{"compound": "SiO2", "space_group": "P6222", "method": "PBE", "energy difference ΔE with respect to the C2 phase [meV atom⁻¹]": -28.29}
{"compound": "4H-SiC", "system": "P63mc starting geometry", "method": "rSCAN", "remark": "doubtful: it includes the strain energy of another functional's geometry", "energy difference ΔE with respect to the C2 phase [meV atom⁻¹]": -818.8}